## Ge, V<sub>Ge</sub>–V<sub>Ge</sub> pair, at the measured lattice, charge -2, spin 1, about C2h symmetry, nucleus: Ge with 4 Ge at 2.45 to 2.49 Å, 2.49 Å from the atom with the most spin, mean of 4 alike
DD-PBE0 on HSE06 geometries results
remark: the ground state is unsure; probably depends on the cell's size; the isotropic part lacks core polarization
⁷³Ge Fermi contact hyperfine interaction: -3.96 MHz
anisotropic ⁷³Ge hyperfine coupling constant b (A∥ = a + 2b): -0.48 MHz